Calculated properties

Task: estimate the rev-vdW-DF2//r2SCAN+rVV10 result for the reaction SiH2(g) + Cl* → SiH2Cl* (insertion in a surface bond) at a surface Si atom that is rebonded to a step on chlorine-covered silicon (001)-2×1 surface containing rebonded SB steps (4.73 nm² supercell) (remark: not checked against measurements; a structure isn't fully relaxed; other bonds change too; the product isn't quite the equation's).
Answer: reaction energy ΔE, separated reactants → product -1.14 eV